Calculated properties

r²SCAN run on Ru2Ir3B3 (Amm2) finished: net magnetic moment = 0.00 μB per atom
r²SCAN run on BaZr2CAs2 (P4/mmm) finished: shear modulus = 48 GPa, Young's modulus = 117 GPa
r²SCAN run on Pd5Pb3 (Pmma), (021) slab finished: work function = 4.25 eV
r²SCAN run on Ni6ZnGa5 (P-3m1), slab: large (remark: −1.30 eV on another face) finished: adsorption energy of Cl by r2SCAN = -1.01 eV
r²SCAN run on LiPbB5O10 (P21/c) finished: volume = 9.0 Å³ per atom
r2SCAN+U run on trirutile Ta2VO6 finished: largest atomic moment = 2.15 μB, magnetisation = 0.00 T, lead of parallel spins over the best other order = -10 meV per magnetic atom
r2SCAN+rVV10 run on Ti16N17 (I4/m) finished: volume = 9.6 Å³ per atom
r2SCAN+rVV10 run on NiMnF8 (P2_12_12) finished: largest atomic moment = 2.27 μB, magnetisation = 0.00 T, lead of parallel spins over the best other order = -2.8 meV per magnetic atom